Compound  Case  Functional  Remark  Result
Al(CH2CHCH2)(N(CH3)2)2 adsorbed on Al/Rh-terminated RhAl(110)  -  optB88-vdW//rev-vdW-DF2  the same calculation in rev-vdW-DF2 missed its lab check  adsorbate binding energy (negative = attractive) -3.28 eV; formation energy relative to Al(s), CH4(g), NH3(g) and H2(g) 3.05 eV
HCl-adsorbed Ge(100) (θ = 0.8 HCl/nm², clean starting surface: p(2×2), buckled dimers)  1.28 nm² cell  r²SCAN+rVV10  -  Bader charge state (average net charge) of newly added H attached to 1 Ge -0.29 e; d_H-Ge (avg.), added H bound to 1 Ge 1.537 Å